Simulation summary

W(110)/monoclinic HfO<sub>2</sub>(010)/W(110) stack, C on O's site (1.4 Å outside the electrode's outer plane; nearest its centre are C at 0.0 Å, W at 2.1 Å and W at 2.1 Å) in a stack
functional: PBEsol on r2SCAN geometries
remark: atoms' shifts narrowly missed their lab check; one small model of the interface; atoms move off their sites
initial-state W 4f binding-energy shift caused by the defect (one atom 2.1 Å from the defect's centre, the lower in value of 2 sorts there): -0.05 eV
initial-state W 4f binding-energy shift caused by the defect (one atom 2.1 Å from the defect's centre, the higher in value of 2 sorts there): 0.03 eV
initial-state W 4f binding-energy shift caused by the defect (one atom 2.2 Å from the defect's centre): 0.11 eV
initial-state Hf 4f binding-energy shift caused by the defect (one atom 2.2 Å from the defect's centre): -0.43 eV
initial-state Hf 4f binding-energy shift caused by the defect (one atom 2.4 Å from the defect's centre): -0.03 eV
initial-state O 1s binding-energy shift caused by the defect (one atom 2.7 Å from the defect's centre): -0.11 eV